- indium(III) oxide (In₂O₃) (space group Pnma): DFT (PBE) (remark: doubtful: it includes the strain energy of another functional's geometry) total energy with respect to the Ia3̄ structure 234.8 meV/atom
- hexagonal lanthana: MACE-MPA-0 (machine-learned potential) total energy with respect to the Ia3̄ structure 26.21 meV/atom